Calculated properties

Crystal & System & Functional & Remark & C-Hf distance of the newly formed bond in the product [Å] \\
\hline
chlorinated m-HfO$_2$(-111) with 9.2 Cl/nm² & ligand transfer Cl* + Ga(CH3)3 → CH3* + GaCl(CH3)2, which hands CH3 to a top Hf atom (originally bonded to 4 O and 3 Cl), 1.31 nm² surface cell & r2SCAN+rVV10 & a far lower form of the product probably exists; includes the strain of a crowded layer & 2.39 \\